Computed values

Q: What does LAK on r²SCAN geometries give for a Ga atom (bonded to 4 O; 2.89 Å from the defect) at an O vacancy holding two H (charge +2; as one H on metal and a hydroxyl; the missing O was bonded to 2 In, 1 Ga and 1 Zn; nearest metals In at 2.0 Å, Zn at 2.1 Å, Ga at 2.3 Å, In at 2.8 Å and Zn at 3.2 Å) in amorphous InGaZnO4 (remark: such values missed their lab check; a learned potential made the glass)?
A: The ⁷¹Ga quadrupole coupling constant (C_Q) is -13.9 MHz.